| Crystal | Space group | System | Theory | Remark | Result | expt. |
|---|---|---|---|---|---|---|
| Nb$_{5}$S$_{4}$ | I4/m, tetragonal | - | r²SCAN | - | net magnetic moment μ 0.00 Bohr magnetons per atom | - |
| Bi$_{12}$PtIr$_{15}$Sb$_{5}$S$_{15}$ | R3, rhombohedral | - | r²SCAN+rVV10 | - | crystallographic density D$_{x}$ 11.82 g cm⁻³; energy above the convex hull of competing phases 32 meV atom⁻¹; atomisation energy per atom 4.79 eV per atom | - |
| LiAuGa$_{2}$Te$_{4}$ | I$\bar{4}$, tetragonal | - | r²SCAN's bands fitted to HSE06's (with spin-orbit coupling) | - | energy gap E$_{g}$ of the band structure used, at the HSE06+SOC level 1.29 eV | - |
| HfGeSi | Cmcm | - | r²SCAN+rVV10 | - | heat of formation -0.55 eV per atom | - |
| chalcopyrite ZnSiAs2 | I-42d | - | DD-r²SCANH with spin-orbit coupling | - | smallest vertical gap relative to the band gap E$_{g}$, both from DD-r2SCANH 0.00 eV | - |
| La$_{3}$ZnZrSe$_{7}$ | P6$_{3}$, hexagonal | - | r²SCAN | - | heat of formation -1.89 eV per atom | - |
| BaLa$_{2}$NbN$_{4}$F | I4/mcm, tetragonal | - | r²SCAN | - | calculated Kane parameter E$_{p}$ for the transition across the lowest direct bandgap 0.00 eV | - |
| W$_{2}$ReB$_{2}$C$_{2}$ | P6$_{3}$mc, hexagonal | - | r²SCAN | - | net magnetic moment μ 0.00 Bohr magnetons per atom | - |
| MnAl$_{4}$As$_{2}$P$_{2}$Se | Imm2, orthorhombic | - | HSE06 | - | net magnetic moment μ 0.00 Bohr magnetons per atom | - |
| Co$_{2}$B | I4/mcm, tetragonal | - | PBEsol | - | mean current spin polarization ⟨P⟩ (e-ph scattering only) 78 %; phonon-limited current spin polarization P, maximized over direction 84 %; magnitude of the mean phonon-limited current spin polarization 78 %; lowest principal resistivity ρ$_{min}$ at 300 K (phonon scattering only) 11.40 micro-ohm cm | - |
| OsB$_{4}$ | P4$_{2}$/nmc, tetragonal | - | r²SCAN | - | heat of formation -0.04 eV per atom | - |
| cubic Gd$_{2}$Ge$_{2}$O$_{7}$ | - | temperature: 300 | Boltzmann equation in PET-OMat, on a structure that the potential relaxed and DFT didn't | without scattering by spins | κ$_{L}$ along b at 300 K (BTE, MLIP) 4.22 W/(m·K); c-axis κ$_{lat}$ at 300 K from Boltzmann transport with a machine-learned force field 4.22 W/(m·K) | - |
| chalcopyrite CuBSe$_{2}$ | - | - | r²SCAN | - | heat of formation -0.18 eV per atom | - |
| Si$_{2}$ON$_{2}$ | Pbcn, orthorhombic | temperature: 300 | Boltzmann equation in the hybrid HSE06 | - | average lattice thermal conductivity at 300 K from the Boltzmann transport equation (HSE06) 68.15 W/(m·K); smallest principal value of the lattice thermal conductivity tensor at 300 K (HSE06) 52.8 W/(m·K); HSE06 Boltzmann-transport lattice thermal conductivity anisotropy (highest/lowest direction) at 300 K 1.49; average phonon broadening relative to mode frequency at 300 K from the BTE with the HSE06 hybrid functional 0.39 %; fractional contribution of the wave-like channel to κ$_{ph}$ at T = 300 K (BTE, HSE06 force constants) 0.57 % | - |
| TiV$_{2}$O$_{3}$ | P$\bar{3}$m1, trigonal | (01$\bar{1}$2) surface | r²SCAN | - | work function Φ 2.71 eV | - |
| rhombohedral Al$_{4}$C$_{3}$ | - | - | DD-RSH-CAM | - | calculated bandgap energy 2.31 eV | band gap 2.0 eV (approximate value) |